Calculated properties

Within r2SCAN+rVV10 with HSE06 band edges, tetragonal SrZnF4(001) covered by cubic Pt(100) (remark: this method failed a lab check: a barrier's change between two metals on one substrate) is found to have an electron barrier of 2.66 eV and a hole barrier of 5.00 eV.
an Y/InGaP2(110) Schottky contact was studied in r2SCAN with HSE06 band edges (remark: this method failed a lab check: a barrier's change between two contacts on one III–V crystal; this method failed a lab check: a barrier's change between two nitrides or other such compounds on Si or Ge), where its electron barrier equals 0.74 eV and its hole barrier equals 0.99 eV.